First-principles data

Pb2AlNbO6 in No. 225; PBEsol; formation energy from the elements -2.21 eV per atom
Lu5In in P4/mmm; SevenNet-0 (machine-learned potential); C44 6.61 GPa; ν_H 0.439; longitudinal wave velocity of the polycrystalline aggregate 2.572 km s⁻¹; isotropic aggregate V_S 0.848 km s⁻¹; Debye temperature Θ_D from the average sound velocity 94.34 K
Ta5Ru in No. 65; HSE06 (remark: without LO-TO splitting); highest Γ-point phonon frequency 204 cm⁻¹
Dy4Pt4BiSb3 in No. 215; HSE06; spin polarisation of the electronic states near the Fermi level -90.70 %; largest on-site spin moment 5.159 μB